- YTaIBr7 in P1: SevenNet-l3i5+D3(BJ) (machine-learned potential) shear modulus (Hill average) 5.43 GPa, Young's modulus (Hill average) 14.11 GPa, Poisson's ratio (Hill average) 0.300